| Formula | Case | Method | Remark | Electron affinity χ [eV] |
|---|---|---|---|---|
| MoO6W | 2D sheet, biaxial in-plane strain ε = -1.5% | LAK | doubtful | 7.77 |
| CdF2 | sheet | HSE06@PBE | - | 4.46 |
| TiSnS4 | sheet, +3% uniaxial strain along a shortest lattice vector | GGA-PBEsol | - | 6.39 |
| S2Sn | 2D sheet | HSEsol | - | 5.02 |